DFT results

Lu₂Fe₃Ru(101̄1) [P6₃/mmc] | r2SCAN meta-GGA | work function: 3.2 eV
SrLa₂NiTe₅ [P1] | r2SCAN meta-GGA | theoretical band gap: 0.0 eV
Y₂AgCuO₄ [Amm2] | r2SCAN meta-GGA | net magnetic moment: 0.0 μB per atom
MoMn₂C₂(001) [Cmcm] | r2SCAN meta-GGA | work function: 4.1 eV